Calculated properties

When the reaction Mo(C6H6)2 → C12H11Mo* + H* (by C-H scission) on Ru (0001), bare (1.01 nm² supercell) is calculated with optB88-vdW//r²SCAN+rVV10 (remark: not checked against measurements; a structure isn't fully relaxed), the adsorbed-product state energy with respect to the isolated reactants (with annealing of the surface) is -3.29 eV. When an O atom (neighbours Ga at 1.87 Å (which has 5 O), Ga at 1.91 Å (4 O), In at 2.19 Å (5 O), In at 2.38 Å (6 O)) in amorphous InGaZnO4 (defect-free, quenched sample 3, 1 eV broadening, energy scale calibrated to ZnO's measured peak) is calculated with LAK with a full core hole on r²SCAN geometries (remark: not checked against measurements; a learned potential made the glass), the oxygen K-edge photoabsorption cross section at peak 1 of 3 is 1.12 Mb, the σ_abs at O K-edge peak 2 of 3 is 0.89 Mb and the oxygen K-edge X-ray absorption cross section at peak 3 of 3 is 0.62 Mb. When the Ni⁻ + NH2 channel in DEA to Ni(NH2) in the gas phase is calculated with ωB97M-V//ωB97X-D3(BJ) (remark: not checked against measurements; the double hybrid and the other functionals disagree), the thermochemical threshold Eth(0 K) is 1.78 eV. When the reaction 1/2 [RhCl3]2(g) + 3 SiH2Cl2(g) → Rh(s) + 3 SiHCl3(g) + 3/2 H2(g) is calculated with RPBE//rev-vdW-DF2 (remark: this method missed its lab check, putting depositions too far uphill), the ΔE_elec of reaction is -3.74 eV, the thermodynamic driving force as ΔG of reaction at 200 °C, each gas at 1 bar is -4.10 eV, the thermodynamic driving force as ΔG of reaction at 300 °C, each gas at 1 bar is -4.17 eV and the thermodynamic driving force as ΔG of reaction at 400 °C, each gas at 1 bar is -4.23 eV. We ran r²SCAN + Boltzmann transport with a constant mean free path on CaCu2P2 in I4/mmm (r2SCAN-relaxed structure) (remark: this method missed its lab check; the mean Hall coefficient's sign depends on the scattering that is assumed) and found that its ordinary Hall effect (OHE) coefficient in a weak a-axis magnetic field at 295 K (negative for electrons) is -2.54 ×10⁻¹⁰ m³/C, its low-field ordinary RH (295 K, H ∥ c) is -8.96 ×10⁻¹⁰ m³/C and its ordinary ⟨RH⟩ (295 K, B → 0, orientation average) is -4.68 ×10⁻¹⁰ m³/C. When an O atom (bonded to 2 Ga and 1 Zn at 1.80 to 1.95 Å) in amorphous In-Ga-Zn oxide (In:Ga:Zn = 3:1:1) (defect-free, quenched sample 2) is calculated with HSE06 on r²SCAN geometries (remark: such values missed their lab check; a learned potential made the glass), the ¹⁷O quadrupole coupling C_Q (eQV_zz/h) is 4.97 MHz. When interstitial germanium diffusion in cubic yttrium sesquioxide (path: the lowest for long-range travel, charge +4) is calculated with HSE06 hybrid DFT (remark: not checked against measurements), the barrier height for migration is 2.15 eV, the migration volume (positive if pressure raises the barrier) is -6.6 Å^3, the dE_m/dε for in-plane biaxial strain, (001) plane (ε > 0 in tension, min. over orientations) is -74 meV/%, the strain derivative of the migration barrier for biaxial strain in the (001) plane (tensile positive), maximum over orientations is 159 meV/%, the smallest signed change in migration barrier per unit tensile strain over all orientations, uniaxial stress along [110] is -98 meV/% and the upper limit over orientations of the slope of hopping barrier versus tensile strain, uniaxial loading along [110] is 135 meV/%. We ran r²SCAN+rVV10 on the reaction MoOF4 → MoOF3* + F* on W (110), bare (1.13 nm² supercell) (remark: other bonds change too) and found that its qB(reacting W, TS) from Bader charge analysis is 0.26 e, its qB(reacting Mo, TS) from Bader charge analysis is 1.89 e and its qB(reacting F, TS) from Bader charge analysis is -0.70 e. We ran harmonic transition-state theory on r²SCAN+rVV10//rev-vdW-DF2 on the dissociation of adsorbed AlH(CH3)Br into adsorbed AlHBr and CH3 on the Al-terminated Al3Ta(110) surface (remark: the same calculation in rev-vdW-DF2 missed its lab check on barriers) and found that its log10(kf/s⁻¹) at 200 °C is 5.3, its log10(kf/s⁻¹) at 300 °C is 6.8, its log10(kf/s⁻¹) at 400 °C is 7.9, its log10 of the reverse rate coefficient in s⁻¹ per surface site at 300 °C, for unit coverages of the reacting species is 13.1 and its log10 γ at 300 °C, γ = reaction probability per gas-surface collision is 0.0. When sulfur-site fluorine in ordered GeSe0.75S0.25 in P-1 (chemically ordered alloy) is calculated with r²SCAN+rVV10 with HSE06 band edges (remark: such peaks were too low in GaN; this method missed its lab check on levels), the peak emission energy Eem for electron capture at charge 0 (if radiative) is 0.55 eV. When the neutral loss of I from rearranged gaseous CFI3⁺ yielding the fragment ion CFI2⁺ is calculated with ωB97M-V//ωB97X-D3(BJ) (remark: not checked against measurements), the dissociation energy (T = 0 K) is 0.22 eV. When the gas-phase ion-pair formation e⁻ + WOS → WO⁺ + S⁻ + e⁻ is calculated with r²SCAN-D4//ωB97X-D3(BJ) (remark: not checked against measurements; a ground state's spin is unsure), the thermochemical threshold Eth(0 K) is 10.86 eV. We ran r²SCAN+rVV10 on the reaction O-WCl4* + H2O → O-WCl3(OH)* + HCl (co-reactant's ligand exchange; following O-H* + WCl5 → O-WCl4* + HCl; the grafted W is bonded to one O and one OH of the surface) on α-cristobalite SiO2(101) with 4.9 single silanols per nm² (1.63 nm² cell) and found that its ΔZPE_ads before reaction is 0.11 eV and its zero-point vibrational contribution to the energy of reaction, from isolated reactants to isolated products is -0.06 eV. We ran HSE06 on r²SCAN geometries on an O atom (bonded to 3 Zn; 3.76 Å from the defect) at an O vacancy holding two H (charge +2; as one H on metal and a hydroxyl; the missing O was bonded to 1 Ga and 3 Zn; nearest metals Ga at 1.9 Å, Zn at 1.9 Å, Zn at 2.1 Å, Zn at 2.8 Å and Zn at 3.3 Å) in non-crystalline Ga-Zn oxide of metal composition Ga:Zn = 1:2 (remark: such values missed their lab check; a learned potential made the glass) and found that its ¹⁷O quadrupole coupling C_Q (eQV_zz/h) is 3.99 MHz. We ran CCSD(T)//ωB97X-D3(BJ) on gaseous SiH2(NH2)2 (name: diaminosilane) (remark: not checked against measurements) and found that its vertical IE is 9.81 eV and its IE_ad is 9.12 eV. We ran LAK on r²SCAN geometries on an O atom (bonded to 1 Ga and 3 Zn; 3.37 Å from the defect) at an O vacancy (charge 0; the missing O was bonded to 1 In, 1 Ga and 2 Zn; nearest metals Zn at 1.6 Å, Ga at 1.8 Å, Zn at 1.8 Å, In at 2.9 Å and Zn at 3.4 Å) in a-InGaZnO (In:Ga:Zn = 2:1:2) (remark: such values missed their lab check; a learned potential made the glass; the sign means little, as η is near 1) and found that its ¹⁷O quadrupole coupling C_Q (eQV_zz/h) is -2.24 MHz. When AlN (aluminium nitride) in P6_3mc (wurtzite-type, sheared along [11-2-3] on (11-22) with the remaining stresses relaxed to zero) is calculated with r2SCAN meta-GGA, the stiffness of the softest long-wavelength acoustic mode at a shear strain of 12.2% is 38.0 GPa. When a surface Si atom (bonded to 3 O and N; 1.8 Å below the surface's top heavy atom) of amorphous Si2N2O with 1.7 NH2, 3.4 OH and 3.4 NH per nm² is calculated with HSE06 ΔSCF on r²SCAN+rVV10 geometries (remark: its lab check passed, but had no case like this; one small patch, and a learned potential made the glass; the surface is metastable, as it has a lower form), the Si 2p3/2 BE (vs. E_vac, one-point calibration to experiment) is 107.33 eV and the binding energy offset of the silicon 2p3/2 photoemission peak from the substrate's own peak is 0.63 eV. We ran ωB97M-V//ωB97X-D3(BJ) on gaseous PCl2Br (name: bromodichlorophosphine) and found that its weight of P-centered 3p orbitals in the relaxed anion's excess-electron orbital is 66 %, its weight of Cl-centered 3p orbitals in the relaxed anion's excess-electron orbital is 19 %, its weight of Br-centered 4p orbitals in the relaxed anion's excess-electron orbital is 12 % and its root-mean-square radius of the excess electron's orbital at the optimized anion geometry is 1.9 Å. We ran rev-vdW-DF2 on cyclo[CH2CH2CH2CH2CH2CH2CHCH] on Al-terminated θ-CuAl2(001) (remark: this method missed its lab check on binding energies) and found that its Gibbs free energy change on adsorption (harmonic) at 200 °C and 10 Pa is 0.17 eV, its Gibbs free energy change on adsorption (harmonic) at 300 °C and 10 Pa is 0.46 eV and its Gibbs free energy change on adsorption (harmonic) at 400 °C and 10 Pa is 0.74 eV. We ran r2SCAN meta-GGA on LiTaO3 in R3c (LiNbO3-type structure, in uniaxial strain normal to (10-10), lateral lattice held) and found that its frequency of the softest non-translational phonon mode in a small supercell under 7.5% tensile strain (negative values denote imaginary modes) is 2.24 THz. When titanium-doped HfO2, antipolar orthorhombic phase (Pbca), dopant concentration 12.5% of cation sites (cell and ions relaxed to zero stress, single Hf28Ti4O64 SQS cell) is calculated with r2SCAN meta-GGA (remark: not checked against measurements), the calculated energy band gap (counting any defect levels) is 3.3 eV. When polar o-ZrO2 co-doped with cation-site Ta (3.12%) and anion-site N (1.56%) (zero stress, one Zr31TaO63N SQS supercell, coherent switching path through the t-phase) is calculated with HSE06 on r²SCAN+rVV10 geometries, the calculated energy band gap (at the transition state) is 5.2 eV. When the gas-phase bond cleavage of CF3OCF=CF2 giving CF2OCFCF2 + F (parent molecule: perfluoro(methyl vinyl ether)) is calculated with PBE0-D3(BJ)//ωB97X-D3(BJ) (remark: not checked against measurements), the dissociation energy at 0 K is 5.29 eV. We ran ωB97M-V/SMD//B3LYP-D4 with no outer waters on aqueous [Bi(HO2)2(H2O2)(OH)] (distorted seesaw, singlet, ligand bound by 2 O and 1 OH, protonated at O ×3 and coordinated O; ligand, in any protonation state: peroxide) and found that its highest occupied orbital eigenvalue εH is -9.715 eV, its orbital energy of the possibly diffuse LUMO is 0.529 eV, its implicit solvation energy is -152.8 kJ mol⁻¹ and its dipole moment is 7.41 D. We ran rev-vdW-DF2 on an ordered monolayer of the silanetriol C10H7F17O3Si (O-H* + R-Si(OH)3 → O-Si(OH)2R* + H2O, R = 1H,1H,2H,2H-perfluorodecyl) on α-Al2O3(0001) hydroxylated to 15.3 bridge-bonded OH per nm² (2.56 molecules/nm², 1 per cell) (remark: the silanes aren't cross-linked) and found that its number of gauche defects in the tails is 0 per cell, its ⟨N_bonds⟩ (molecule–surface) is 1 per molecule and its Si–O adsorption bond length (Si of the molecule, O of the surface) is 1.64 Å. We ran r²SCAN+rVV10 on a short-circuited Al(111)/wurtzite AlN(0001)/Al(111) capacitor (8 cation planes thick, fcc Al strained to fit the film, abrupt single-domain model, polarized from bottom to top, with one N moved from the film's outermost layer into the electrode at the bottom interface, one per 58 Å², neutral cell, planes counted from the interface that the polarization points away from) (remark: not checked against measurements; an electrode reconstructed) and found that its layer-resolved out-of-plane cation–anion polar shift (cation layer 1) is 0.58 Å, its layer-resolved out-of-plane cation–anion polar shift (cation layer 2) is 0.59 Å, its layer-resolved out-of-plane cation–anion polar shift (cation layer 3) is 0.59 Å, its layer-resolved out-of-plane cation–anion polar shift (cation layer 4) is 0.59 Å, its layer-resolved out-of-plane cation–anion polar shift (cation layer 5) is 0.59 Å and its layer-resolved out-of-plane cation–anion polar shift (cation layer 6) is 0.59 Å. When the reaction Ge2H6 → GeH2* + H* + GeH3* (in which further bonds part too) on bare Si0.5Ge0.5(100), with buckled dimers (p(2×2)) (1.22 nm² cell) is calculated with rev-vdW-DF2//r²SCAN+rVV10 (remark: not checked against measurements; one random arrangement of the alloy; other bonds change too), the ΔE, separated reactants → adsorbed products is -1.77 eV. When subsurface O_i in NbSi2(10-12) (Si termination) (most stable subsurface site within 2.15 Å of the surface, 1.0 O per nm²) is calculated with rev-vdW-DF2 (remark: this method missed its lab check on pure metals), the O absorption energy relative to H2O(g) − H2(g) (negative if exothermic) is 0.51 eV and the E_rel with respect to O_ads is 2.06 eV. We ran PBEsol + Boltzmann transport with a constant mean free path on BaPdSb2 in Cmcm (crystal structure from r2SCAN, cell edges a, c, b in order of increasing length) (remark: not checked against measurements; without dispersion, so weakly bound layers or chains may lie too far apart) and found that its orbital MR (B ⊥ I, Bλ = 100 T nm, three-axis average) is 3.5 %, its orbital MR (B ⊥ I, Bλ = 1000 T nm, three-axis average) is 65 %, its relative resistivity change from orbital motion in a longitudinal magnetic field, averaged over three axes at Bℓ = 100 T nm is 1.6 % and its relative resistivity change from orbital motion in a longitudinal magnetic field, averaged over three axes at Bℓ = 1000 T nm is 23 %. When missing O atom near the interface of amorphous HfO2 with amorphous InGaZnO4 (2.6 Å into the amorphous InGaZnO4 from interface 2, total charge 0, reaction: the O vacancy + H2 → 2 H on its cations) is calculated with RPBE (remark: one path at one site in one model; not checked against measurements), the EIS relative to neutral site + H2(g) is 1.22 eV, the energy of the transition state with respect to the neutral site plus free H2 is 1.80 eV and the final-state energy on the reaction path, measured from the unreacted neutral site and isolated H2 is 1.07 eV. We ran r²SCAN+rVV10 on single-atom Ni on a free-standing graphene monolayer with a 4-atom vacancy (central C + 3 first neighbours) (remark: this method missed its lab check) and found that its binding energy at the most stable site, relative to the free atom (positive = bound) is 4.48 eV, its ΔE at the most stable site vs. bulk Ni is 0.37 eV and its energy at the global minimum site vs. adatom on the pristine sheet is -3.29 eV.